First-principles data

WMnB (space group Pmma) was studied in DFT (r2SCAN), where its electronic density of states at the Fermi level N(E_F) equals 0.44 per eV per atom.
V2In (space group I4/mmm) was studied in DFT (r2SCAN), where its electronic density of states at the Fermi level N(E_F) equals 1.11 per eV per atom.
Au6Ba2BiZn (space group C2/m) was studied in DFT (r2SCAN), where its electronic density of states at the Fermi level N(E_F) equals 0.32 per eV per atom.
Fe2Pt8Au (space group C2/m) was studied in DFT (r2SCAN), where its electronic density of states at the Fermi level N(E_F) equals 0.67 per eV per atom.
GeRh2SiSr (space group P4/nmm) was studied in DFT (r2SCAN), where its electronic density of states at the Fermi level N(E_F) equals 0.44 per eV per atom.
BaSrPd2In4 (space group Amm2) was studied in DFT (r2SCAN), where its electronic density of states at the Fermi level N(E_F) equals 0.39 per eV per atom.
Within DFT (r2SCAN), Ni7SnAs2 (space group I4/mmm) is found to have an electronic density of states at the Fermi level N(E_F) of 0.53 per eV per atom.
Ca4Cu3Ge (space group Pmm2) was studied in DFT (r2SCAN), where its electronic density of states at the Fermi level N(E_F) equals 0.51 per eV per atom.
Within DFT (r2SCAN), CoGaMg2Sr (space group P4/mmm) is found to have an electronic density of states at the Fermi level N(E_F) of 0.35 per eV per atom.
Within DFT (r2SCAN), Sr2ZnBiN (space group P4/mmm) is found to have an electronic density of states at the Fermi level N(E_F) of 0.16 per eV per atom.
LaMg4Pt2 (space group P4_2/mnm) was studied in DFT (r2SCAN), where its electronic density of states at the Fermi level N(E_F) equals 0.49 per eV per atom.
Within DFT (r2SCAN), MgNb5Ru6 (space group Immm) is found to have an electronic density of states at the Fermi level N(E_F) of 0.67 per eV per atom.
Within DFT (r2SCAN), In2Ir2RuSnY3 (space group Amm2) is found to have an electronic density of states at the Fermi level N(E_F) of 0.67 per eV per atom.
YMg4Pt15 (space group P4/mmm) was studied in DFT (r2SCAN), where its electronic density of states at the Fermi level N(E_F) equals 0.91 per eV per atom.
AlC2HfTa2 (space group P6_3/mmc) was studied in DFT (r2SCAN), where its electronic density of states at the Fermi level N(E_F) equals 0.25 per eV per atom.
BiSn4Te3 (space group I4/mmm) was studied in r2SCAN+rVV10, where its electronic density of states at the Fermi level N(E_F) equals 0.42 per eV per atom.
RhSn2Sr2 (space group C2/m) was studied in DFT (r2SCAN), where its electronic density of states at the Fermi level N(E_F) equals 0.51 per eV per atom.
CaPt5Y4 (space group P4/mmm) was studied in DFT (r2SCAN), where its electronic density of states at the Fermi level N(E_F) equals 0.48 per eV per atom.
Within DFT (r2SCAN), Al3Ga4La2 (space group Cmce) is found to have an electronic density of states at the Fermi level N(E_F) of 0.37 per eV per atom.
Na2SrLaF8 (space group I-4m2) was studied in DFT (r2SCAN), where its electronic density of states at the Fermi level N(E_F) equals 0.73 per eV per atom.
La8RuRh5 (space group I-4) was studied in DFT (r2SCAN), where its electronic density of states at the Fermi level N(E_F) equals 0.49 per eV per atom.
Ag4Se5Sn2 (space group R-3m) was studied in r2SCAN+rVV10, where its electronic density of states at the Fermi level N(E_F) equals 0.49 per eV per atom.
F5Hg2Si (space group Cm) was studied in r2SCAN+rVV10, where its electronic density of states at the Fermi level N(E_F) equals 0.047 per eV per atom.
Within DFT (r2SCAN), GeLaNRu2 (space group Cmcm) is found to have an electronic density of states at the Fermi level N(E_F) of 0.46 per eV per atom.
C9La7Os4 (space group C2/m) was studied in DFT (r2SCAN), where its electronic density of states at the Fermi level N(E_F) equals 0.32 per eV per atom.
Within DFT (r2SCAN), IrRuSc4 (space group P4/mmm) is found to have an electronic density of states at the Fermi level N(E_F) of 0.64 per eV per atom.
ordered Pt3Ga0.5Al0.5 (space group P4/mmm) was studied in DFT (r2SCAN), where its electronic density of states at the Fermi level N(E_F) equals 0.68 per eV per atom.
Within DFT (r2SCAN), BaRuGe3 (space group I4mm) is found to have an electronic density of states at the Fermi level N(E_F) of 0.54 per eV per atom.
YSc5Ni2 (space group Cmcm) was studied in DFT (r2SCAN), where its electronic density of states at the Fermi level N(E_F) equals 0.95 per eV per atom.
CFe2RuSc (space group P4/mmm) was studied in DFT (r2SCAN), where its electronic density of states at the Fermi level N(E_F) equals 0.34 per eV per atom.
BiPdSb (space group P2_1/m) was studied in r2SCAN+rVV10, where its electronic density of states at the Fermi level N(E_F) equals 0.44 per eV per atom.
Within DFT (r2SCAN), CaGaMg (space group P-62m) is found to have an electronic density of states at the Fermi level N(E_F) of 0.62 per eV per atom.